First-principles data

gas-phase ion-pair formation e⁻ + ZnH(NEtMe) → Zn(NEtMe)⁺ + H⁻ + e⁻ by ωB97M-V//ωB97X-D3(BJ) (remark: not checked against measurements) → thermochemical onset at 0 K 9.95 eV
hydroxylated m-ZrO2(-111) surface (4.5 bridging OH/nm²), reaction O-H* + Mo(NtBu)2(NMe2)2 → O-Mo(NtBu)2(NMe2)* + HNMe2 (Mo(NtBu)2(NMe2)2 = bis(tert-butylimido)bis(dimethylamido)molybdenum), 1.33 nm² cell by optB88-vdW//r²SCAN+rVV10 (remark: r2SCAN+rVV10 missed its lab check on barriers; a lower path may exist) → apparent barrier (transition state vs. separated reactants) -1.55 eV
clean (111) surface of copper, surface Cu atom (bonded to 9 Cu, and to C of the adsorbate; level with the adsorbate-free surface's top heavy atom; one of 3 alike) beside intact adsorbed CN, coverage 1.14 per nm² by r²SCAN+rVV10 → shortest Cu-Cu bond distance 2.50 Å, max. Cu-Cu bond distance 2.56 Å, distance from surface Cu to the bonded C atom of the adsorbate 2.04 Å
amorphous In-Zn oxide (In:Zn = 1:1), In atom (bonded to 5 O; 3.73 Å from the defect) at interstitial H (charge -1; as H on metal; nearest metals Zn at 1.6 Å, In at 2.1 Å, In at 2.3 Å, Zn at 2.6 Å and Zn at 3.1 Å) by LAK on r²SCAN geometries (remark: such values missed their lab check, which had only other elements; a learned potential made the glass; usually not the lowest form at this charge; includes a lasting rearrangement of the glass) → ¹¹⁵In NMR quadrupolar coupling parameter C_Q 215 MHz
wurtzite aluminium nitride, Ag incorporated on the Al sublattice (AgAl), charge -2, no free-carrier scattering, 1e20 defects/cm³, averaged over directions by r²SCAN + T-matrix and Boltzmann transport (remark: this method missed its lab check on dopants that give free carriers) → lattice thermal conductivity κL at room temperature in the mass-only approximation for defect scattering 148 W/(m K)
a free-standing (001) film of 6 cation layers cut from polar orthorhombic (Pca21) Hf0.5Zr0.5O2, polar axis c, Hf and Zr in alternate planes, with 1 × (3 O replaced by 2 N) on each face per 26 Å² cell, faces named by its polarization as cut by r²SCAN+rVV10 (remark: not checked against measurements) → energy of the parent bulk crystal relative to the bulk monoclinic (P21/c) phase 39.3 meV per cation
Si-N bond breaking by acid hydrolysis (H3O⁺ in water, Si3N4 cluster model Si(NH2)2F-N(SiH3)2), 3 further explicit waters, etchant at 1 mol/L, associative path by ωB97M-V/SMD//B3LYP-D4 (remark: this method missed its lab check) → ΔE(IM3, adduct) relative to separated reactants -141.8 kJ/mol, electronic energy of the fourth transition state relative to the separated reactants (Si-O forms) -133.2 kJ/mol, electronic energy of INT4 (adduct) relative to the separated reactants -153.0 kJ/mol, electronic energy of the fifth transition state relative to the separated reactants (3 H transfers) -106.9 kJ/mol, electronic energy ΔE of intermediate 5 (adduct) with respect to the free reactants -162.5 kJ/mol, electronic energy of the sixth transition state relative to the separated reactants (Si-N breaks) -141.5 kJ/mol
a-InGaZnO (In:Ga:Zn = 4:2:3), In atom (bonded to 5 O; 3.72 Å from the defect) at an O vacancy (charge +2; the missing O was bonded to 1 In, 1 Ga and 2 Zn; nearest metals Zn at 2.3 Å, Zn at 2.3 Å, Ga at 2.9 Å, Ga at 3.2 Å and In at 3.7 Å) by r2SCAN (remark: not checked against measurements; a learned potential made the glass; includes a lasting rearrangement of the glass; without the cell's charged background, about 0.2 eV higher per unit of positive charge; with the core hole its sign may differ) → initial-state In 1s core-level shift (CLS) from the mean In binding energy in the defect-free film 0.27 eV, In 1s BE shift (initial state only, same atom, defective minus pristine) 0.10 eV
surface step MoCl2* + H* → MoCl* + HCl* on the (110) face of molybdenum by r²SCAN+rVV10//rev-vdW-DF2 (remark: this method puts whole depositions too far uphill) → ΔEr (each adsorbed species calculated separately) 2.67 eV
antiferrodistortive strontium titanium oxide, Mg incorporated on the Ti sublattice (MgTi), charge -1, spin 1/2, about C1 symmetry, nucleus: Sr with 12 O at 2.61 to 2.92 Å, 2.61 Å from the atom with the most spin by r²SCAN on HSE06 geometries (remark: this charge is never the stable one; some of the distortion may be the host's own; the isotropic part lacks core polarization) → strontium-87 Fermi-contact hyperfine coupling 4.82 MHz, ⁸⁷Sr anisotropic hyperfine coupling b (A∥ = a + 2b) -0.29 MHz
tantalum mononitride (P-62m), F at a vacancy trap on the N sublattice by r²SCAN+rVV10 on rescaled r²SCAN geometries (remark: not checked against measurements) → log10 of the vacancy concentration per host atom required to trap 50% of the F at 100 °C -3.5, log10 of the vacancy concentration per host atom required to trap 50% of the F at 400 °C -2.4, log10 of the vacancy concentration per host atom required to trap 50% of the F at 800 °C -2.0
aqueous complex formation ([Cd(H2O)7]^2+ + C2H8N2 = [Cd(C2H8N2)(H2O)4]^2+ + 3 H2O), ligand, in any protonation state: ethylenediamine by ωB97M-V/C-PCM//B3LYP-D4 with no outer waters (remark: the same calculation in ωB97M-V/SMD missed its lab check) → log10 of the stability constant at 25 °C 14.8
gallium(III) arsenide (F-43m), in biaxial tension in (100), equal strains in the plane, free along its normal by r2SCAN → true stress averaged over the two in-plane directions at ε_biax = 22% 11.7 GPa, true stress averaged over the two in-plane directions at ε_biax = 22.5% 11.6 GPa, true stress averaged over the two in-plane directions at ε_biax = 23% 10.1 GPa
interstitial O at the metastable form of the coincidence interface of Si-terminated NiSi2(111) with N-terminated TiN(111), one solute atom per 0.88 nm², matched at 7:12 surface cells, rotated by 10.9°, TiN strained by -2.8% and -2.8% by PBEsol (remark: the same calculation in r2SCAN missed its lab check; an idealized interface, with no sites tried inside the TiN; the clean interface may be only metastable; a lower, rearranged form isn't counted; the fracture surfaces are metastable; a lower, rearranged form on a fracture surface isn't counted; the conductor would break within itself first) → ΔW_sep per solute atom (Rice-Wang), solute on the TiN fracture surface, negative for embrittlement 2.27 eV
amorphous Si3N4 with 4.3 NH2 and 4.3 NH per nm², reaction [CH3O3S]* + MoCl5 → Cl* + [CH3O3S]MoCl4 at a full inhibitor layer of methanesulfonic acid (bound by MeSO3H + NH2* → CH3SO3* + NH3; 3.4 per nm²), 1.16 nm² cell, gas at 10 Pa by transition-state theory on r²SCAN+rVV10 (remark: not checked against measurements; its edge-sharing tetrahedra may be unusually reactive; one patch of a glass that a learned potential made; the slab has a lower form; with estimated vibrations) → log10 of the first-order pre-exponential factor for reaction of the adsorbed species in s⁻¹ at 400 °C 13.2, log10 of the rate constant from the adsorbed state in s⁻¹ at 400 °C -4.1
gas-phase reaction CH3CH2OH + Si(NH2)4 → NH3 + Si(NH2)3(OCH2CH3), second reactant: a molecular model of an amino group; surface modeled: silicon nitride by ωB97X-D3(BJ) → length of the reacting H–O bond in the first reactant 0.96 Å, Mayer bond order (MBO) of the reactive H–O bond in the first reactant 0.98, separation between the Si and N atoms of the second reactant's reacting bond 1.72 Å, Mayer bond order of the second reactant's reacting silicon–nitrogen bond 1.18, Hirshfeld charge on Si in the second reactant 0.46 e
Cs2Cu5Se4 (Cmcm), r2SCAN structure, axes a < c < b by PBEsol + Boltzmann transport with a constant relaxation time (remark: the same calculation in r2SCAN missed its lab check on Hall coefficients for a constant mean free path; a component's sign depends on the scattering that is assumed; so anisotropic that a polycrystal's value can lie far from the mean; numerically unsure, as it hardly conducts in one direction) → ordinary RH (B ∥ a, B → 0, 295 K) 10.2 ×10⁻¹⁰ m³/C, ordinary RH at 295 K (H ∥ b, low-field limit, negative if electron-like) 8.80 ×10⁻¹⁰ m³/C, RH (ordinary, B → 0, B ∥ c, T = 295 K, negative if electron-like) -9.84 ×10⁻¹⁰ m³/C, orientationally averaged weak-field ordinary Hall coefficient at 295 K 3.05 ×10⁻¹⁰ m³/C
surface dissociation step AlBrI3* + * → AlBrI2* + I* on Al/Sc-terminated Al3Sc(111) by r²SCAN+rVV10//rev-vdW-DF2 (remark: this method puts whole depositions too far uphill) → ΔEr (each adsorbed species calculated separately) -0.91 eV
atomic Si adsorbed on Si-terminated PtSi(011) (axes b < a < c) by rev-vdW-DF2 → shortest Si-Si bond length at the adsorbate/surface interface 2.38 Å, shortest Si-Pt distance (adsorbate Si, surface Pt) 2.59 Å
gas-phase insertion pathway from CuCl + SiF2 to Cu(SiClF2) by ωB97M-V//ωB97X-D3(BJ) (remark: this method missed its lab check on transition metals' reaction enthalpies) → enthalpy change of the reaction at 298 K -165.4 kJ/mol, reaction Gibbs energy ΔrG at 100 °C and 1 bar -110.0 kJ/mol, reaction Gibbs energy ΔrG at 200 °C and 1 bar -95.1 kJ/mol, reaction Gibbs energy ΔrG at 300 °C and 1 bar -80.3 kJ/mol, reaction Gibbs energy ΔrG at 400 °C and 1 bar -65.7 kJ/mol
elimination of neutral PH3 from gaseous SnH2(PH3)⁻ (a loosely bound anionic complex) to form SnH2⁻ by ωB97M-V//ωB97X-D3(BJ) (remark: not checked against measurements) → dissociation energy D_0 0.11 eV
titanium disilicide (Fddd), O at a vacancy trap on the Ti sublattice by PBEsol on rescaled r²SCAN geometries (remark: not checked against measurements) → log10 of the vacancy concentration per host atom required to trap 50% of the O at 100 °C -20.9, log10 of the vacancy concentration per host atom required to trap 50% of the O at 400 °C -11.8, log10 of the vacancy concentration per host atom required to trap 50% of the O at 800 °C -7.6
LuNi2Si2 (I4/mmm), r2SCAN structure by r²SCAN with spin–orbit coupling + Boltzmann transport with a constant mean free path (remark: the same calculation in r2SCAN missed its lab check) → ordinary RH (B ∥ a, B → 0, 295 K) 0.556 ×10⁻¹⁰ m³/C, RH (ordinary, B → 0, B ∥ c, T = 295 K, negative if electron-like) -0.669 ×10⁻¹⁰ m³/C, orientationally averaged weak-field ordinary Hall coefficient at 295 K 0.147 ×10⁻¹⁰ m³/C
Rh (Fm-3m), cleavage through a sheet of interstitial H in the (111) plane, 4.0 H per nm² or 1 per 4 primitive cells of the plane, neutral cell, cut between atomic planes 2.19 Å apart by r²SCAN+rVV10 on r²SCAN geometries (remark: not checked against measurements) → change in the work of rigid separation from the pure host value, per hydrogen atom -0.74 eV, σ_max of the rigid traction–separation curve (estimated at the r²SCAN peak position) 34.2 GPa, relative change in cohesive strength vs. the pure crystal (estimated at the r2SCAN peak-stress separation) -7.8 %
gaseous Ru(CO)(PMe3), name: carbonyl(trimethylphosphine)ruthenium by r²SCAN-D4//ωB97X-D3(BJ) (remark: not checked against measurements) → anion vertical detachment energy 0.99 eV
CdLi2Pb (Fm-3m), r2SCAN structure by PBEsol + Boltzmann transport with a constant mean free path (remark: the same calculation in r2SCAN missed its lab check; the mean Hall coefficient's sign depends on the scattering that is assumed) → normal Hall coefficient at 295 K (low field, negative for n-type conduction) 0.629 ×10⁻¹⁰ m³/C
bare ruthenium(0001), reaction [C2H5O]* + Hf(NEtMe)4 → NEtMe* + [C2H5O]Hf(NEtMe)3 (Hf(NEtMe)4 = tetrakis(ethylmethylamido)hafnium) at a full inhibitor layer of ethanol (bound by EtOH → C2H5O* + ½ H2; 5.7 per nm²), 1.57 nm² cell by r²SCAN+rVV10 (remark: not checked against measurements; the separated products may be too high) → energy of the separated products relative to the separated reactants 0.43 eV
a-InGaZnO (In:Ga:Zn = 1:3:2), O atom (bonded to 1 In and 2 Ga at 1.79 to 2.30 Å), defect-free, quenched sample 7 by r2SCAN (remark: such values missed their lab check; a learned potential made the glass) → ¹⁷O NMR quadrupolar coupling parameter C_Q 5.77 MHz, electric field gradient asymmetry parameter 0.37
two-atom system of uncharged Li and Au in free space, lowest electronic state found, spin-unrestricted by scalar-relativistic r²SCAN → ⟨S²⟩ value at R = 0.125 Å 2.00, ⟨S²⟩ value at R = 0.15 Å 2.00, ⟨S²⟩ value at R = 0.2 Å 2.00, ⟨S²⟩ value at R = 0.25 Å 2.00, ⟨S²⟩ value at R = 0.3 Å 2.00, ⟨S²⟩ value at R = 0.35 Å 0.00
MoCl3 + HCl abstraction channel of the gas-phase H + MoCl4 reaction by CCSD(T)//ωB97X-D3(BJ) (remark: the same calculation in ωB97M-V missed its lab check on activation energies; its basis overbinds saddles with such heavy atoms, so the barrier is probably too low) → ΔH‡(298 K) from separated reactants on the quartet surface -8.5 kJ/mol
the reaction SiClCH3* → CH3* + SiCl* on Si-terminated TiSi(210) (axes b < c < a) by optB88-vdW//rev-vdW-DF2 (remark: the same calculation in rev-vdW-DF2 missed its lab check) → ETS − EIS, with the adsorbed reactant as initial state 1.23 eV
SiBr4 adsorbed on Si-terminated NbSi2(10-12) by rev-vdW-DF2 → zero-point energy change on adsorption (ΔZPE) 0.02 eV, net QTAIM charge on the adsorbate -0.04 e, ΔΦ upon adsorption (1 adsorbate per 1.53 nm²) -0.13 eV, largest harmonic frequency of the adsorbed species 473 cm-1